Calculated properties

1. c-[C(CH3)(O)CHCHCHCH]* + O* → c-[C(CH3)(O)CHCCHCH]* + OH* on Rh(100): harmonic transition-state theory on optB88-vdW//rev-vdW-DF2 (remark: the same calculation in rev-vdW-DF2 missed its lab check on barriers) log10 of the site-normalized forward rate constant in s⁻¹ at unit coverages, 200 °C -2.0, log10 of the site-normalized forward rate constant in s⁻¹ at unit coverages, 300 °C 0.5, log10 of the site-normalized forward rate constant in s⁻¹ at unit coverages, 400 °C 2.4, log10 of the reverse reaction rate per site in s⁻¹ at unit coverages and 300 °C 4.6